TaMnPt2 (I4/mmm), (100) surface, 3.9 Å film
functional: HSE03
net magnetic moment: 1.15 μB per atom

Cd3 Te8 Zn5 (Cm, #8), Sb substitutional on Te (SbTe) (site 6 of 8), on 1 of 24 sublattice sites
functional: LDA
remark: doubtful
calculated widest gap near the Fermi level: 0.297 eV

Ga2AlB2As5 (R3m)
functional: HSE06
calculated band gap: 0.93 eV

CoPTe (Pbca)
functional: r2SCAN+rVV10
mean electron effective mass: 1.23 electron masses

Ba2Pt3PdGa4 (C222), neutral Ga vacancy (site 2 of 3), 30-atom cell, from the pure elements
functional: WC
remark: doubtful: it includes the strain energy of another functional's geometry
formation energy: 1.77 eV

Ag1 N2 Na1 O4 (100) (Fdd2, #43), film thickness 9.6 Å
functional: HSE06
calculated smallest direct gap: 3.775 eV

As2 Cl2 Hg3 (P-1, #2), neutral Cl vacancy (VCl), supercell size: 35 atoms, reference: pure elements
functional: LDA
remark: doubtful: it includes the strain energy of another functional's geometry
formation energy: 3.05 eV

S (P3221), Ag substituting for S, 1 in 54
functional: r2SCAN
mean distance from the doped site to its 2 nearest neighbours: 2.474 Å
change in volume per atom: -0.683 %

Cd4 Mg1 Se5 (100) (I-4, #82), film thickness 9.6 Å
functional: HSE06
surface energy: 0.64 J/m²

NiCu5Al4 (Cm), (010) surface, 6.1 Å film
functional: HSE06
work function: 4.58 eV

Ba1 Cu1 Ga4 Pt2 (10-10) (R-3m, #166), film thickness 4.9 Å
functional: r2SCAN+SOC
remark: doubtful: it includes the strain energy of another functional's geometry
surface energy: 0.86 J/m²

Ag2 Al1 Pd2 (110) (I4/mmm, #139), film thickness 4.1 Å
functional: MS0
remark: doubtful
density of states within about 0.2 eV of the Fermi level: 0.405 states/eV per atom

In2PbF4, neutral Pb vacancy in a sheet, 28-atom cell, from the pure elements
functional: PET-OMat-S (machine-learned potential)
remark: doubtful
formation energy: 3.03 eV

Pd2 Pt9 Ti1 (P4/mmm, #123), Cd substitutional on Pd (CdPd), on 1 of 4 sublattice sites
functional: r2SCAN+SOC
remark: doubtful: it includes the strain energy of another functional's geometry
substitution energy: -0.67 eV

Ga5 Sc1 Zn1 (P4/mmm, #123), neutral Zn vacancy (VZn), 28-atom simulation cell
functional: r2SCAN
mean outward shift of the defect site's first shell of neighbours: -0.215 Å
largest shift of a host atom: 0.217 Å

Cs1 La1 Te2 (R-3m, #166)
functional: PBEsol
volume: 41.7 Å³ per atom